Calculated properties

According to LDA, Sc12GaAl3 (P4/mmm) has a density of electronic states g(E) within roughly 0.4 eV on either side of the Fermi level of 1.321 states/eV per atom.
According to HSE06, TlSe-type TlInTe2 (I4/mcm) has a calculated bandgap of 0.7 eV. Experimentally, it has a band gap of 0.86 eV (indirect).
According to MACE-MPA-0 (machine-learned potential), the (11-20) surface of MnPtAl (P63/mmc) (6.4 Å film) has a specific surface energy of 1.5 J m-2.
At the PBEsol level, half-Heusler TiIrAs shows a frequency of the lowest Γ-point optical mode (negative values denote imaginary frequencies) of 205.1 cm^-1 and an optical anisotropy Δn (ne − no) of 0.000.
According to EAM (force field), the (100) surface of Zr2AuAg (I4/mmm) (d_slab = 10.6 Å) has a specific surface energy of 1.3 J m-2.
At the r2SCAN level, SrMg2Pt (R3m) shows a density of electronic states g(E) within roughly 0.4 eV on either side of the Fermi level of 0.547 states/eV per atom.
At the HSE06 level, CaV2O6 (C2/m) shows a calculated largest energy gap near the Fermi level of 4.431 eV and a calculated occupied-unoccupied gap of 4.431 eV.
At the r2SCAN level, NbWS3Se (P3m1) (remark: doubtful: it includes the strain energy of another functional's geometry) shows a ΔHf of -0.9 eV per atom.
According to r2SCAN, the (11-20) surface of Ta2WMoP4 (P-6m2) (d_slab = 6.5 Å) has an E_vac − EF of 4.4 eV.
At the PET-MAD-S 1.6 (machine-learned potential) level, Cs2KIrH6 (Fm-3m) (remark: without LO-TO splitting) shows a highest optical phonon frequency at Γ of 1942 cm^-1.
According to LDA, a neutral P vacancy (V_P) in SiP (P-3m1) (36-atom supercell, P-rich conditions) (remark: doubtful: it includes the strain energy of another functional's geometry) has an E_f of 2.9 eV.
At the PET-OMat-S (machine-learned potential) level, a neutral Ca vacancy (V_Ca) (10-fold site) in anti-K2NiF4-type Ca4Bi2O (35-atom supercell, referenced to the pure elements) shows an E_f of 2.8 eV.
At the PBEsol level, a neutral Ag vacancy (V_Ag) (8-fold site) in Ca2Ag3Ga4Al (P-4m2) (30-atom supercell, referenced to the pure elements) shows an E_f of 1.3 eV.
According to HSEsol, HfCoNiIn (F-43m) has a density of electronic states g(E) within roughly 0.2 eV on either side of the Fermi level of 0.121 states/eV per atom, a near-EF spin polarization of 99.33 % and a max. atomic spin moment ms of 1.727 μB.
According to r2SCAN, neutral antisite Pd on the Se sublattice (Pd_Se) (next to 3 Pd) in Pd2SnTe3Se3 (Cm) (27-atom supercell, referenced to the pure elements) (remark: doubtful: it includes the strain energy of another functional's geometry) has an E_f of -0.2 eV.
At the r2SCAN+SOC level, the (110) surface of Pt5Cu (C2/m) (d_slab = 10.7 Å) (remark: doubtful: it includes the strain energy of another functional's geometry) shows a specific surface energy of 1.9 J m-2.